First-principles data

| compound | symmetry | method | result |
|---|---|---|---|
| Co$_6$LaSi$_4$ | P$\bar{6}$m2, #187 | r²SCAN | mean Bader basin volume (La) 18.2 Å³; mean Bader basin volume (Co) 12.0 Å³; mean Bader basin volume (Si) 12.2 Å³ |
| GeHf$_4$N$_2$Sn | P$\bar{6}$m2, #187 | r²SCAN | mean Bader basin volume (Hf) 13.7 Å³; mean Bader basin volume (Sn) 25.8 Å³; mean Bader basin volume (Ge) 22.3 Å³; mean Bader basin volume (N) 12.1 Å³ |
| Ag$_2$InSnSr | Imm2, #44 | r²SCAN | mean Bader basin volume (Sr) 21.1 Å³; mean Bader basin volume (Ag) 25.3 Å³; mean Bader basin volume (In) 25.5 Å³; mean Bader basin volume (Sn) 31.0 Å³ |
| ordered TlI$_{0.2}$Cl$_{0.8}$ | C2/m, #12 | r²SCAN+rVV10 | mean Bader basin volume (Tl) 31.8 Å³; mean Bader basin volume (I) 48.0 Å³; mean Bader basin volume (Cl) 31.8 Å³ |
| C$_{12}$H$_{19}$O$_4$P | P2$_1$, #4 | r²SCAN+rVV10 | mean Bader basin volume (C) 9.8 Å³; mean Bader basin volume (H) 6.5 Å³; mean Bader basin volume (P) 2.8 Å³; mean Bader basin volume (O) 16.7 Å³ |
| Cu$_2$FeGeSe$_4$ | I$\bar{4}$2m, #121 | r²SCAN | mean Bader basin volume (Cu) 15.0 Å³; mean Bader basin volume (Fe) 14.6 Å³; mean Bader basin volume (Ge) 16.8 Å³; mean Bader basin volume (Se) 28.0 Å³ |
| AcAg$_2$Cs$_3$F$_9$ | P$\bar{3}$m1, #164 | r²SCAN | mean Bader basin volume (Cs) 34.8 Å³; mean Bader basin volume (Ag) 16.5 Å³; mean Bader basin volume (Ac) 22.0 Å³; mean Bader basin volume (F) 16.3 Å³ |
| lautite (AsCuS) | - | r²SCAN | mean Bader basin volume (Cu) 14.1 Å³; mean Bader basin volume (As) 21.3 Å³; mean Bader basin volume (S) 22.4 Å³ |
| FePt$_5$Rh$_2$ | Fmmm, #69 | r²SCAN | mean Bader basin volume (Fe) 9.8 Å³; mean Bader basin volume (Rh) 13.8 Å³; mean Bader basin volume (Pt) 16.1 Å³ |
| Cl$_6$PaSc | C2/m, #12 | r²SCAN+rVV10 | mean Bader basin volume (Sc) 10.6 Å³; mean Bader basin volume (Pa) 20.7 Å³; mean Bader basin volume (Cl) 31.1 Å³ |
| AsMn$_2$O$_6$ | P321, #150 | r²SCAN+U | mean Bader basin volume (Mn) 7.3 Å³; mean Bader basin volume (As) 5.7 Å³; mean Bader basin volume (O) 11.1 Å³ |
| FeIrMn$_2$P$_2$ | Pmc2$_1$, #26 | r²SCAN | mean Bader basin volume (Mn) 10.4 Å³; mean Bader basin volume (Fe) 10.5 Å³; mean Bader basin volume (Ir) 17.3 Å³; mean Bader basin volume (P) 14.3 Å³ |
| MgGa2Se4 | I-42m | r²SCAN+rVV10 | mean Bader basin volume (Mg) 6.8 Å³; mean Bader basin volume (Ga) 14.6 Å³; mean Bader basin volume (Se) 34.5 Å³ |
| FeAsTe | P21/c | r²SCAN | mean Bader basin volume (Fe) 11.3 Å³; mean Bader basin volume (As) 18.6 Å³; mean Bader basin volume (Te) 23.8 Å³ |
| CaY$_5$ | P$\bar{6}$2m, #189 | r²SCAN | mean Bader basin volume (Ca) 17.9 Å³; mean Bader basin volume (Y) 37.5 Å³ |
| Ba$_3$MgO$_9$Tc$_2$ | P$\bar{3}$m1, #164 | r²SCAN | mean Bader basin volume (Ba) 20.7 Å³; mean Bader basin volume (Mg) 4.7 Å³; mean Bader basin volume (Tc) 9.6 Å³; mean Bader basin volume (O) 12.3 Å³ |
| As$_5$GeSc$_8$ | I$\bar{4}$, #82 | r²SCAN | mean Bader basin volume (Sc) 12.0 Å³; mean Bader basin volume (Ge) 30.4 Å³; mean Bader basin volume (As) 29.8 Å³ |
| Au$_4$CuSc$_5$ | P4/mmm, #123 | r²SCAN | mean Bader basin volume (Sc) 11.1 Å³; mean Bader basin volume (Cu) 22.8 Å³; mean Bader basin volume (Au) 27.7 Å³ |
| Li$_5$Tl$_2$ | R$\bar{3}$m, #166 | r²SCAN | mean Bader basin volume (Li) 4.1 Å³; mean Bader basin volume (Tl) 54.6 Å³ |
| ordered Hf$_{0.625}$Zr$_{0.375}$ | Pmm2, #25 | r²SCAN | mean Bader basin volume (Hf) 23.4 Å³; mean Bader basin volume (Zr) 21.8 Å³ |
| AlV$_3$ | P4/mmm, #123 | r²SCAN | mean Bader basin volume (V) 14.0 Å³; mean Bader basin volume (Al) 14.9 Å³ |
| EuSnZn | Pnma, #62 | r²SCAN | mean Bader basin volume (Eu) 21.6 Å³; mean Bader basin volume (Zn) 19.9 Å³; mean Bader basin volume (Sn) 32.9 Å³ |
| Nb2Au | P4/nmm | r²SCAN | mean Bader basin volume (Nb) 16.8 Å³; mean Bader basin volume (Au) 19.8 Å³ |
| BiCl$_6$CuTl | C2, #5 | r²SCAN+U+rVV10 | mean Bader basin volume (Tl) 32.2 Å³; mean Bader basin volume (Bi) 20.6 Å³; mean Bader basin volume (Cu) 11.1 Å³; mean Bader basin volume (Cl) 32.0 Å³ |